formula & space group & system & method & remark & energy relative to the Fm-3m structure [meV/atom] \\
\hline
Ni2CuSn & Pmmn & - & HSEsol & doubtful: it includes the strain energy of another functional's geometry & 1.70 \\
Fe3 Zn1 & Immm, #71 & - & DFT-LDA & doubtful: it includes the strain energy of another functional's geometry & -24.38 \\
Al1 F6 K3 & R-3, #148 & - & PBEsol+D3(BJ) & - & -23.40 \\
Mn1 Nb1 O6 Sr2 & I4/m, #87 & - & DFT-LDA & doubtful: it includes the strain energy of another functional's geometry & -3.15 \\
In1 Pd2 Zn1 & P6$_3$/mmc, #194 & - & GGA-PBEsol & - & 157.2 \\
Ba2 Lu1 O6 Ru1 & Fm-3m, #225 & started as P-1 & MACE-MPA-0 (machine-learned potential) & not the ground state & 0.00 \\
Cl6 Cs2 Sn1 & I4/mmm, #139 & started as P21/c & vdW-DF-cx & - & 0.00 \\
IrTi7 & I4/mmm & - & vdW-DF & doubtful: it includes the strain energy of another functional's geometry & -110.0 \\